Simulation summary

At the r2SCAN+rVV10 level, C12H12Ho2N2O16 (P-1, #2) shows an elastic constant (C45) of -4.8 GPa, an elastic constant (C46) of -17.8 GPa and an elastic constant (C56) of -1.9 GPa. At the r²SCAN level, Pd2Pt4Au (C2/m) shows an elastic constant (C46) of 3.8 GPa. At the r²SCAN level, Ag5ScSe4 (C2/m) shows an elastic constant (C44) of 17.1 GPa, an elastic constant (C55) of 11.2 GPa, an elastic constant (C66) of 5.3 GPa, an elastic constant (C15) of -5.6 GPa, an elastic constant (C25) of -2.6 GPa and an elastic constant (C35) of -2.1 GPa. According to r²SCAN, MnTe2 (Pnnm, #58) has an elastic constant (C44) of 16.2 GPa, an elastic constant (C55) of 15.7 GPa and an elastic constant (C66) of 34.1 GPa. According to r2SCAN+rVV10, WO(P2O7) (C2/m, #12) has an elastic constant (C11) of 34.7 GPa, an elastic constant (C12) of 24.6 GPa, an elastic constant (C13) of 30.9 GPa, an elastic constant (C22) of 269 GPa, an elastic constant (C23) of 113 GPa and an elastic constant (C33) of 274 GPa. According to r2SCAN+rVV10, C12H9ClMnN8 (P-1, #2) has an elastic constant (C45) of 2.0 GPa, an elastic constant (C46) of 3.0 GPa and an elastic constant (C56) of 0.8 GPa. According to r2SCAN+rVV10, C8H14N2O9Sr (C2/c) has an elastic constant (C11) of 72.4 GPa, an elastic constant (C12) of 22.4 GPa, an elastic constant (C13) of 19.4 GPa, an elastic constant (C22) of 32.0 GPa, an elastic constant (C23) of 21.3 GPa and an elastic constant (C33) of 46.9 GPa. According to r2SCAN+U, mullite-type Bi2Fe4O9 has an elastic constant (C44) of 54.4 GPa, an elastic constant (C55) of 39.4 GPa and an elastic constant (C66) of 63.5 GPa.